{"formula": "amorphous In-Ga-Zn oxide (In:Ga:Zn = 3:1:1)", "case": "H atom (neighbours Zn at 1.75 Å (which has 3 O), In at 1.85 Å (3 O); nearest O at 2.27 and 2.63 Å) at an O vacancy with one H 2.2 Å away (charge 0; as H on metal; the missing O was bonded to 2 In and 1 Ga; the metals nearest to the vacant site are In at 1.7 Å, Ga at 1.9 Å, In at 2.9 Å, Zn at 3.2 Å and In at 3.4 Å)", "xc": "LAK on r2SCAN geometries", "remark": "not checked against measurements; a learned potential made the glass; it may ionize in a larger cell; this form is never the stable one in HSE06", "A_iso(¹H) [MHz]": 236, "smallest-magnitude principal value of the ¹H hyperfine tensor [MHz]": 232, "¹H A-tensor principal value (middle by absolute value) [MHz]": 234, "¹H hyperfine interaction along the principal axis of strongest coupling [MHz]": 241}
{"formula": "zinc-doped 4H-SiC (P6_3mc) containing 3.0×10²¹ cm⁻³ of substitutional Zn_Si (6.25% of that sublattice)", "case": "neutral impurity under periodic boundary conditions, hexagonal-layer site surrounded by 4 C, site-symmetry group 3m, cell held at the undoped r2SCAN lattice, without spin-orbit coupling", "xc": "TASK on r2SCAN geometries", "remark": "not checked against measurements; another form is close in energy, and other methods may prefer it; its carriers are neither clearly free nor bound", "doping-induced shift ΔE of the lowest sublevel of the split CB edge for minority-spin electrons [eV]": 0.081, "spectral weight carried by the lowest level split from the bottom of the conduction band, for minority spin [%]": 24, "energy of the second-lowest minority-spin CBM-derived level relative to the undoped CBM [eV]": 0.211, "2nd-lowest Ec sublevel spectral weight (minority spin) [%]": 40, "energy shift with doping of the third-lowest level split from the conduction band edge (minority spin) [eV]": 0.567, "spectral weight of the third-lowest level into which the conduction band edge splits, minority spin [%]": 21}
{"formula": "a Ga dangling bond (backed by three N) near the interface of Al2O3 on Al0.25Ga0.75N(0001)", "case": "0.9 Å into the Al0.25Ga0.75N from interface 1, the Ga face, (0001), of Al0.25Ga0.75N against Al2O3, total charge 0, reaction: among the atoms of Ga-F + H2O, a step that breaks Ga-F, O-Al, Al-F and O-H and forms O-H, Al-O and Al-F", "xc": "r2SCAN meta-GGA", "remark": "one path at one site in one model; the reactants have a lower arrangement; not checked against measurements", "EFS − EIS [eV]": -0.17}
{"formula": "Al(CH₃)₂Cl* → Al(CH₃)Cl* + CH₃* on the Al/Ir-terminated IrAl(110) surface with 3.9 preadsorbed Al atoms/nm²", "case": "periodic surface cell of 1.02 square nanometres", "xc": "harmonic transition-state theory on RPBE//rev-vdW-DF2", "remark": "it may split as it lands; the saddle is mainly another motion than the bond's breaking; may be too fast, as any rise to the separated fragments isn't counted; further bonds break past the saddle", "log10 of the forward rate constant in s⁻¹ at 200 °C": 5.9, "log10 of the forward rate constant in s⁻¹ at 300 °C": 7.0, "log10 of the forward rate constant in s⁻¹ at 400 °C": 7.8}
{"formula": "I-exchanged Si(110):H (one H per top Si atom) with 4.8 H per nm² converted to I", "case": "removal of one surface atom as SiI2(g), in-plane supercell area: 1.25 nm2", "xc": "HSE06//r2SCAN+rVV10", "remark": "not checked against measurements; an upper bound", "lowest removal energy found among the sites, with any ligands supplied by the surface [eV]": 3.89}
{"formula": "a free-standing (001) film of 2 cation layers cut from tetragonal (P42/nmc) HfO2", "case": "indexed on a 3.6 × 3.6 × 5.2 Å cell, with 2 H2O taken up on each face per 25 Å² cell", "xc": "r2SCAN on r2SCAN+rVV10 geometries", "remark": "not checked against measurements; it may have no barrier to the lower form; only metastable", "formation energy relative to monoclinic P21/c bulk and gas-phase H₂O at 0 K [meV per cation]": 141.1}
{"formula": "amorphous In-Ga-O with In:Ga = 3:1", "case": "nearest metal to an H on metal at an O vacancy holding one H (charge +1)", "xc": "HSE06 on r2SCAN geometries", "remark": "such values missed their lab check; a learned potential made the glass; some sites aren't minima in HSE06; some sites include a lasting rearrangement of the glass", "average magnitude of C_Q(⁷¹Ga) over 10 such Ga sites [MHz]": 16.3, "lower end of the range of unsigned ⁷¹Ga quadrupole couplings C_Q at 10 such gallium sites [MHz]": 8.2, "maximum absolute ⁷¹Ga quadrupolar coupling constant C_Q among 10 sites where that atom is Ga [MHz]": 22.5, "std. dev. (1σ) of abs(C_Q) for ⁷¹Ga over 10 sites where the atom is Ga [MHz]": 4.4, "mean absolute quadrupolar coupling constant C_Q (e²qQ/h) of ⁷¹Ga over the 7 sites with 3 O and 1 H neighbours [MHz]": 16.4, "mean absolute quadrupolar coupling constant C_Q (e²qQ/h) of ⁷¹Ga over the 3 sites with 4 O and 1 H neighbours [MHz]": 16.1}
{"formula": "an extra Mg atom in amorphous TiN", "case": "relaxed from the largest voids, mean over sites", "xc": "PBEsol on r2SCAN geometries", "remark": "the same calculation in r2SCAN missed its lab check; a learned potential made the glass; an estimate, as the glass settled further at some sites; single hops understate the barrier to diffusion", "solution energy at the saddle point of the lowest-barrier hop, relative to bulk Mg [eV]": 1.63}
{"formula": "vanadium aluminum carbide", "sg": "P6₃/mmc", "case": "substitutional Na impurity at the Al site (Na_Al)", "xc": "RPBE on r2SCAN geometries", "remark": "not checked against measurements", "Na impurity formation energy, referenced to bulk Na and bulk Al [eV]": 3.02}
{"formula": "amorphous InGaZnO_x (In/Ga/Zn molar ratio 2/1/3)", "case": "In atom (bonded to 6 O; 3.96 Å from the defect) at an O vacancy holding one H (charge +1; as H on metal; the missing O was bonded to 1 Ga and 3 Zn; nearest metals Zn at 1.8 Å, Zn at 2.0 Å, Zn at 2.3 Å, Ga at 2.9 Å and Zn at 3.4 Å)", "xc": "HSE06 on r2SCAN geometries", "remark": "such values missed their lab check, which had only other elements; a learned potential made the glass", "¹¹⁵In nuclear quadrupole coupling constant (C_Q) [MHz]": 184}
{"formula": "zinc blende GaN co-doped with 4.17% Li and 8.33% Si on the cation sites", "case": "stress-free, Ga₄₂Si₄Li₂N₄₈ SQS supercell, one configuration", "xc": "HSE06 on r2SCAN+rVV10 geometries", "remark": "not checked against measurements", "total energy relative to the wurtzite structure [meV per formula unit]": 47.1}
{"formula": "gaseous MnI", "case": "name: manganese monoiodide", "xc": "G0W0@ωB97X-D3(BJ)//ωB97X-D3(BJ)", "remark": "not checked against measurements", "IE of occupied level 1, numbered from the top with degenerate levels merged [eV]": 7.8, "IE of occupied level 2, numbered from the top with degenerate levels merged [eV]": 9.4, "IE of occupied level 3, numbered from the top with degenerate levels merged [eV]": 9.4, "IE of occupied level 4, numbered from the top with degenerate levels merged [eV]": 10.6, "IE of occupied level 5, numbered from the top with degenerate levels merged [eV]": 11.0, "IE of occupied level 6, numbered from the top with degenerate levels merged [eV]": 14.2}
{"formula": "3C-silicon carbide", "sg": "F-43m", "case": "defect pair of antisite C on the Si sublattice and a substitutional O impurity at the C site (CSi–OC), 3C structure, +2 charge state, C3v site symmetry", "xc": "RPBE at r2SCAN's lattice", "average distance between the defect C atom and 3 neighboring C atoms [Å]": 1.523, "average O–Si bond length over 3 bonds to the defect O [Å]": 1.851}
{"formula": "Ni", "sg": "Fm-3m", "case": "Si migration by the vacancy mechanism, path: the lowest for long-range travel, on Ni's site, paired with a vacancy of Ni", "xc": "DFT (PBEsol)", "remark": "a rival form or path lies close; the same calculation in RPBE missed its lab check", "migration volume ΔVm = ∂Em/∂P [Å^3]": 1.6, "minimum ∂Em/∂ε_biax over orientations, (111) plane, tensile strain positive [meV/%]": -39, "highest slope of migration energy vs. tensile biaxial strain in the (111) plane among hop orientations [meV/%]": -12, "minimum strain derivative of the migration barrier over orientations, uniaxial stress along [100] (tensile strain positive) [meV/%]": -78, "maximum strain derivative of the migration barrier over orientations, uniaxial stress along [100] (tensile strain positive) [meV/%]": 30}
{"formula": "bare Rh(111)", "case": "band of the umbrella of CH3 bonded to C (mixed with the antisymmetric deformation of CH3 bonded to C; one mode per cell) at the reacting site before the step Et* + H* → C2H6 (earlier: C2H6 dissociates at a bond to H), 1.0 nm² cell", "xc": "rev-vdW-DF2", "remark": "such values missed their lab check in r2SCAN+rVV10", "harmonic frequency ω [cm⁻¹]": 1361}
{"formula": "the reaction SiHCl3* → SiCl3* + H* on Si-terminated NbSi2(10-12) precovered with 16.3 F per nm²", "case": "1.53 nm² cell", "xc": "harmonic transition-state theory on RPBE//rev-vdW-DF2", "remark": "the surface itself rearranges; the layer has a lower arrangement that the search missed; the barrier may be too high, as the path starts above the reactants' lowest state; the layer rearranges into a higher form than its reference, and a lower one may exist; may include a further rebuilding of the surface; may be too fast, as any rise to the separated fragments isn't counted; the reactant is unbound in this method, so this means little", "log10 of the forward rate constant in s⁻¹ at 200 °C": -38.0, "log10 of the forward rate constant in s⁻¹ at 300 °C": -29.3, "log10 of the forward rate constant in s⁻¹ at 400 °C": -23.2}
{"formula": "zirconium nitride", "sg": "Fm-3m", "case": "one-dimensional strain normal to (110), laterally clamped", "xc": "r2SCAN meta-GGA", "remark": "past the first instability in r2SCAN", "in-plane normal stress component parallel to [001] at the stress maximum (positive if tensile) [GPa]": 28.1, "normal stress σ acting in the plane at 90° to [001], at the highest point of the stress-strain curve (σ > 0 in tension) [GPa]": 16.3, "shortest interatomic distance d(Zr–N) at the highest stress for pairs that were neighbours before straining [Å]": 2.29, "length of the longest original Zr–N bond at the stress maximum [Å]": 2.62}
{"formula": "monoclinic zirconium dioxide", "sg": "P2₁/c", "case": "substitutional Au impurity at the Zr site (AuZr), spin-polarized, total moment 0 μB at charge state -1 and 1 μB at charge state -2", "xc": "HSE06 hybrid DFT", "remark": "such values missed their lab check", "structural relaxation energy of the q = -1 state from the atomic positions of the q = -2 state [eV]": 1.32, "Huang–Rhys factor S for relaxation in charge state -1 from the geometry of charge state -2": 26, "effective phonon frequency ħΩ for charge state -1 in the -1/-2 configuration coordinate diagram [meV]": 45, "structural relaxation energy of the q = -2 state from the atomic positions of the q = -1 state [eV]": 1.34, "Huang–Rhys factor S for relaxation in charge state -2 from the geometry of charge state -1": 30, "effective phonon frequency ħΩ for charge state -2 in the -1/-2 configuration coordinate diagram [meV]": 40}
{"formula": "amorphous InGaZnO_x (In/Ga/Zn molar ratio 10/1/1)", "case": "O atom (bonded to 4 In at 2.13 to 2.28 Å) (the higher in coupling of 2 such), undefected host, quenched structure no. 6", "xc": "r2SCAN with semicore states", "remark": "such values missed their lab check; a learned potential made the glass", "oxygen-17 quadrupolar coupling C_Q [MHz]": 1.41}
{"formula": "gaseous V(OiPr)3", "case": "name: triisopropoxovanadium", "xc": "G0W0@ωB97X-D3(BJ)//ωB97X-D3(BJ)", "remark": "not checked against measurements", "IE of occupied level 7, numbered from the top with degenerate levels merged [eV]": 10.8, "IE of occupied level 8, numbered from the top with degenerate levels merged [eV]": 12.6, "IE of occupied level 9, numbered from the top with degenerate levels merged [eV]": 12.9, "IE of occupied level 10, numbered from the top with degenerate levels merged [eV]": 13.1, "IE of occupied level 11, numbered from the top with degenerate levels merged [eV]": 13.4, "IE of occupied level 12, numbered from the top with degenerate levels merged [eV]": 13.8}
{"formula": "the gas-phase oxidative addition RuCl2(CO)2 + CH3CH2I → Ru(C2H5)Cl2I(CO)2", "xc": "ωB97X-D3(BJ)", "remark": "a species has a lower, rearranged form", "C···I distance for the cleaved bond in the product [Å]": 2.92, "C-I Mayer BO (cleaved bond, product)": 0.14, "new Ru–C bond length in the product [Å]": 2.12, "product Mayer bond order for the newly created Ru–C bond": 0.80, "new Ru–I bond length in the product [Å]": 2.70, "product Mayer bond order for the newly created Ru–I bond": 0.87}
{"formula": "interfacial diffusion of C at the Ir(111)/TaN(0001) coincidence interface with N-terminated WC-type TaN", "case": "16:13 supercell match, relative rotation 13.9°, with the strain (2.7% and 2.7%) applied to TaN", "xc": "RPBE", "remark": "the same calculation in r2SCAN missed its lab check; an idealized interface", "Q ∥ [-101] (incl. any defect formation) [eV]": 1.56, "Q ∥ [1-21] (incl. any defect formation) [eV]": 1.56, "activation energy difference relative to bulk diffusion, along the easiest direction [eV]": 0.07, "activation energy in the easiest direction minus the bulk value, plus the segregation energy [eV]": -1.70}
{"formula": "O dangling bond on an O with a single Hf neighbor near the interface of amorphous HfO₂ on single-layer MoS₂", "case": "1.4 Å into the amorphous HfO2 from interface 1, total charge 0, reaction: O-H + H′2 → O-H′ + HH′", "xc": "HSE06+D3(BJ)", "remark": "one path at one site in one model; not checked against measurements", "relative energy of the initial configuration (zero: neutral passivated defect alone + gaseous H₂) [eV]": 0.20, "energy of the final state with respect to the neutral passivated site alone and a free H₂ molecule [eV]": 0.20}
{"formula": "hafnium silicate", "sg": "I4₁/amd", "case": "defect pair of a substitutional F impurity at the O site and a substitutional P impurity at the Si site (FO–PSi), charge -4, C1 symmetry, atom: the defect's P, with 1 O, 1 Si and 1 Hf as neighbours", "xc": "r2SCAN meta-GGA", "Einstein frequency along the stiffest axis (all other atoms fixed) [cm⁻¹]": 562, "Einstein wavenumber along the intermediate principal axis (all other atoms fixed) [cm⁻¹]": 478, "Einstein wavenumber along the softest principal axis (all other atoms fixed) [cm⁻¹]": 356}
{"formula": "hydroxylated MgO(111), with 13.1 bridging OH per nm²", "case": "surface O atom (bonded to H and 3 Mg, and to Hf of the adsorbate; donating 2 H bonds to O; 0.4 Å above the adsorbate-free surface's top heavy atom) beside intact adsorbed Hf(NMe2)4, coverage 1.09 per nm²", "xc": "HSE06 ΔSCF on r2SCAN+rVV10 geometries", "remark": "its lab check passed, but had no case like this", "O 1s core-level binding energy (CLBE, from the surface's pre-adsorption vacuum level, aligned to one measured peak) [eV]": 533.94, "O 1s chemical shift referenced to the substrate's own O 1s line [eV]": 1.86}
{"formula": "elementary step CH₃CH₂CCHCHCHCH* → CH₃CH₂CCHCCHCH* + H* at the Co/Si-terminated (110) surface of CoSi₂", "xc": "harmonic transition-state theory on r2SCAN+rVV10//rev-vdW-DF2", "remark": "the same calculation in rev-vdW-DF2 missed its lab check on barriers", "log10 of the forward rate constant in s⁻¹ at 200 °C": 10.0, "log10 of the forward rate constant in s⁻¹ at 300 °C": 10.7, "log10 of the forward rate constant in s⁻¹ at 400 °C": 11.1, "lg(k_rev/s⁻¹) at 300 °C, site-normalised, unit coverages": 1.7}
{"formula": "HZO", "sg": "Pc", "case": "substitutional Y impurity at the Zr site (YZr), polar orthorhombic phase, Hf and Zr in alternate (001) planes, charge +1, spin 1, about C1 symmetry, nucleus: O with 2 Hf at 2.08 to 2.13 Å, 1 Zr at 2.20 Å and 1 Y at 3.04 Å, 4.61 Å from the atom with the most spin", "xc": "DD-PBE0 on HSE06 geometries", "remark": "a lower, rearranged state exists", "isotropic ¹⁷O hyperfine constant A_iso [MHz]": -3.65, "¹⁷O anisotropic HFCC A_aniso (A∥ = A_iso + 2A_aniso) [MHz]": -4.29, "e²qQ/h for ¹⁷O [MHz]": 0.78, "net unpaired spin inside the atomic Voronoi polyhedron [electrons]": 0.049}
{"formula": "hydrogen-passivated Ge(100)-2×1 surface with one hydrogen atom on each dimer atom", "case": "etch step (*Ge)2(*GeH)Ge• + CF4(g) → (*Ge)2(*GeH)GeF + CF3(g) (the dangling bond taking F from CF4), lateral cell size: 1.28 nm²", "xc": "HSE06-D3(BJ)//r2SCAN+rVV10 with a ωB97M-V cluster correction", "remark": "r2SCAN+rVV10 missed its lab check on barriers; semilocal DFT tends to lower or remove radicals' barriers", "Ea (from the adsorbed state) [eV]": 1.98, "TS energy relative to isolated reactants [eV]": 1.82, "activation energy of the reverse reaction starting from the adsorbed products [eV]": 1.14, "effective activation energy Ea,eff (largest rise from any state to any subsequent state, desorption included) [eV]": 1.98}
{"formula": "amorphous InGaZnO_x (In/Ga/Zn molar ratio 2/1/1)", "case": "In atom (neighbours O at 2.07, 2.09, 2.15, 2.17 and 2.24 Å; nearest metal Ga at 3.14 Å; 3.64 Å from the defect) at an O vacancy (charge +2; the missing O was bonded to 2 Ga and 1 Zn; nearest metals Ga at 1.8 Å, Zn at 1.9 Å, Ga at 2.7 Å, Ga at 2.7 Å and Ga at 3.4 Å)", "xc": "r2SCAN ΔSCF", "remark": "not checked against measurements; a learned potential made the glass; without the cell's charged background, about 0.2 eV higher per unit of positive charge", "In 3d binding energy relative to the average for indium in the defect-free film [eV]": 0.15}
{"formula": "aqueous conversion of [Zr(C2H3O2)2(H2O)4]²⁺ (dodecahedral, singlet, ligand bound by 4 carboxyl O) to [Zr(C2H3O2)2(H2O)6]²⁺ (dodecahedral, singlet, ligand bound by 2 carboxyl O)", "case": "balanced by liquid water; ligand, in any protonation state: acetate", "xc": "LC-ωPBE-D3(BJ)/SMD//B3LYP-D4 with no outer waters", "remark": "not checked against measurements", "standard-state Gibbs free energy change (25 °C) [kJ mol⁻¹]": 26.7}
{"formula": "divanadium nitride", "sg": "P-31m", "case": "vacancy-assisted Os migration, on the V sublattice, in a pair with one V vacancy", "xc": "optB86b-vdW on r2SCAN geometries", "remark": "the same calculation in r2SCAN missed its lab check", "Q at fixed vacancy concentration [eV]": 2.40}
{"formula": "Co(acac)2 adsorbed on Al/Co-terminated CoAl(110) precovered with 5.0 CH3 per nm²", "case": "1.6 nm² cell, acac: acetylacetonate", "xc": "rev-vdW-DF2", "remark": "this method missed its lab check on clean surfaces; the program warned about an electronic state; it binds differently on the clean surface", "ΔE_ads relative to the clean surface (positive = weaker adsorption) [eV]": 2.20}